First-principles data

## splitting of chemisorbed N(CH3)2 into adsorbed CH3NCH2 and a hydrogen adatom on Si-terminated MoSi2(112) with the tetragonal structure
rev-vdW-DF2 results
breaking C-H bond distance at the TS: 1.75 Å
transition-state imaginary-mode wavenumber with immobile slab atoms, sign dropped: 689 cm⁻¹
net Bader charge on the adsorbate in the activated complex: -0.74 e
ZPE correction to Ea,fwd: -0.15 eV

## 4H-carborundum in P63mc, C_{i} center, 4H polytype, charge 0, spin 1, about Cs symmetry, nucleus: C with 4 Si at 1.86 to 1.89 Å, 2.77 Å from the atom with the most spin, mean of 2 alike
r2SCAN on HSE06 geometries results
remark: in a test radical the isotropic part was over 25% off the all-electron value
isotropic ¹³C hyperfine coupling constant: 12.9 MHz
dipolar ¹³C hyperfine coupling constant T (A∥ = a_iso + 2T): 1.75 MHz

## gas-phase reaction Hf(MeCp)F3 → Hf(MeCp)F2 + F
a collision-limit estimate on PBE0-D3(BJ) results
remark: not checked against measurements
upper-bound log10 k(p→∞) at 200 °C, with k in s⁻¹: -52.6
upper-bound log10 k(p→∞) at 300 °C, with k in s⁻¹: -40.4
upper-bound log10 k(p→∞) at 400 °C, with k in s⁻¹: -31.9

## fluorine incorporated in place of oxygen in an amorphous oxide of In, Ga and Zn in the atomic ratio 5:1:6, O site with Zn–O bonds of 1.99 and 2.12 Å and In–O bonds of 2.05 and 2.31 Å before substitution
DFT (r2SCAN) results
remark: a learned potential made the glass; not checked against measurements; one site in one model
O-vacancy filling reaction energy vs. ½F2 (q_empty = 0, q_filled = +1, EF at CBM, favorable below zero): -4.94 eV
O-vacancy filling reaction energy vs. ½F2 (q_empty = +2, q_filled = +1, EF at CBM, favorable below zero): -4.83 eV

## 2H-WS2 in P63/mmc, Nb on W's site, 2H polytype, at the measured lattice, charge -1, atom: W with 6 S at 2.40 Å, 3.2 Å from the defect
HSE06 ΔSCF on r2SCAN geometries results
remark: such values missed their lab check, which had only other elements
W 4f core-electron binding energy shift (ΔCEBE) relative to the pristine lattice: -0.54 eV

## Al(C2H5)2Br(ads) → Al(C2H5)2(ads) + Br(ads) on Al-terminated Al3Ta(110)
rev-vdW-DF2 results
remark: this method puts whole depositions too far uphill
energy change of the surface reaction, each species adsorbed on its own: 0.40 eV

## Al(N(CH3)2)3 on the Al/Co-terminated CoAl(110) surface
rev-vdW-DF2 results
nearest surface Co distance from adsorbate Al: 2.38 Å
shortest adsorbate-surface Al-Al bond length: 2.88 Å
nearest surface Al distance from adsorbate N: 2.06 Å
r_max(Al–N), adsorbate-internal bonds: 2.00 Å
r_max(C–N), adsorbate-internal bonds: 1.48 Å

## a single Ru adatom on Cu(111) with Co in a quarter of its top layer
transition-state theory on RPBE with PBEsol's prefactor results
remark: not checked against measurements; the added element's arrangement is assumed; the prefactor is assumed, and may be tenfold off
exchange rate per path with a surface atom at 25 °C: 1.4e-05 s⁻¹
exchange rate per path with a surface atom at 100 °C: 0.036 s⁻¹
exchange rate per path with a surface atom at 250 °C: 290 s⁻¹
exchange rate per path with a surface atom at 400 °C: 42000 s⁻¹

## gaseous CuCl(OH2), name: aquachlorocopper
ωB97M-V//ωB97X-D3(BJ) results
remark: not checked against measurements
vertical electron affinity EA_v: 0.36 eV
electron affinity (adiabatic, anion in loosely held pieces): 0.55 eV
vertical detachment energy of the anion (weakly bound fragments): 1.82 eV

## bcc Mo(110)/O (7.8 at./nm²)/fcc Cu(111) stack, bottom-to-top order, 11:14 surface-cell match, maximum strain 1.7%, 4° twist between close-packed rows of successive crystals
DFT (r2SCAN) results
remark: this method missed its lab check; an idealized interface
W_sep (weakest cleavage plane): 1.84 J/m2

## WF6 on pristine TiN(111) with an outermost Ti layer, coverage 1.08 per nm², reacted: split into WF4 (on Ti) and 2 × F (on Ti), 2 W-F bonds opened
rev-vdW-DF2 results
remark: the same calculation in r2SCAN+rVV10 missed its lab check; other products may be lower
reactive adsorption energy relative to the gas-phase molecule (negative = exothermic): -7.09 eV

## Cl replacing Si at the coincidence heterointerface of the tetragonal polymorph of WSi2, (110) face, and the Ta-terminated (0001) face of WC-prototype TaN, area per solute 0.71 nm², supercell with 4:9 surface cells, rotation angle 0.2°, in-plane strains in TaN of 3.1% and 2.3%
RPBE results
remark: not checked against measurements; an idealized interface, with no sites tried inside the TaN
solute segregation energy to the energetically preferred site from a substitutional site in bulk WSi2 (negative if bound): -1.38 eV